First-principles data

According to r²SCAN, a neutral vacant phosphorus site in SrSnP [P4/nmm, tetragonal] (24-atom supercell, referenced to the pure elements) has a formation energy of 1.3 eV.

According to r2SCAN+rVV10, a neutral Ga-on-Al antisite in Ga5AlAs6 [R3] (48-atom cell, from the pure elements) (remark: doubtful: it includes the strain energy of another functional's geometry) has a formation energy of 0.3 eV.

At the PBE+D3(BJ) level, the (0001) surface plane of alpha-quartz GeO$_{2}$ [P3$_{2}$21, trigonal] (9.6 Å slab) (remark: doubtful: it includes the strain energy of another functional's geometry) shows a surface energy of 0.7 J/m².

At the r2SCAN+rVV10 level, the (0001) surface plane of ScInO$_{3}$ [R-3, rhombohedral] (9.5 Å slab) shows an electron affinity of 3.1 eV.